PtTeSe on PdS2 was studied in r2SCAN+rVV10 with HSE06 band edges, where its electron barrier from the lower sheet into the upper equals -0.446 eV.
Within r2SCAN+rVV10 with HSE06 band edges, a Sb2Te3/GeH van der Waals heterostructure is found to have an electron barrier from the lower sheet into the upper of -1.29 eV.
Within r2SCAN+rVV10 with HSE06 band edges, HfSe2 on WTe2 (remark: unreliable, as it has next to no gap) is found to have an electron barrier from the lower sheet into the upper of -1.07 eV.
a ZrSeS/MoSSe van der Waals heterostructure was studied in r2SCAN+rVV10 with HSE06 band edges, where its electron barrier from the lower sheet into the upper equals -1.19 eV.
a MoSeS/PtSeTe van der Waals heterostructure was studied in r2SCAN+rVV10 with HSE06 band edges, where its electron barrier from the lower sheet into the upper equals -0.507 eV.
Within r2SCAN+rVV10 with HSE06 band edges, a WSSe/PtTeS van der Waals heterostructure (remark: unreliable, as it has next to no gap) is found to have an electron barrier from the lower sheet into the upper of 1.71 eV.
a PtO2/CdPSe3 van der Waals heterostructure was studied in r2SCAN+rVV10 with HSE06 band edges, where its electron barrier from the lower sheet into the upper equals -0.818 eV.
Within r2SCAN+rVV10 with HSE06 band edges, a MoTeSe/ZrSSe van der Waals heterostructure is found to have an electron barrier from the lower sheet into the upper of 0.720 eV.
Within r2SCAN+rVV10 with HSE06 band edges, a CdI2/PtTeSe van der Waals heterostructure is found to have an electron barrier from the lower sheet into the upper of 0.920 eV.
WSe2 on HfS2 was studied in r2SCAN+rVV10 with HSE06 band edges, where its electron barrier from the lower sheet into the upper equals 1.32 eV.
MoSeS on PtTeS was studied in r2SCAN+rVV10 with HSE06 band edges, where its electron barrier from the lower sheet into the upper equals 0.841 eV.
Within r2SCAN+rVV10 with HSE06 band edges, a PbFI/MoSi2N4 van der Waals heterostructure is found to have an electron barrier from the lower sheet into the upper of -0.578 eV.
Within r2SCAN+rVV10 with HSE06 band edges, a Mo0.5W0.5Se2/WS2 van der Waals heterostructure is found to have an electron barrier from the lower sheet into the upper of 0.114 eV.
Within r2SCAN+rVV10 with HSE06 band edges, a HfS2/MoTe2 van der Waals heterostructure is found to have an electron barrier from the lower sheet into the upper of -1.04 eV.
an In2Se3-tet/WSe2 van der Waals heterostructure was studied in r2SCAN+rVV10 with HSE06 band edges, where its electron barrier from the lower sheet into the upper equals -0.452 eV.
a ZnPS3/SnS2 van der Waals heterostructure was studied in r2SCAN+rVV10 with HSE06 band edges, where its electron barrier from the lower sheet into the upper equals 1.61 eV.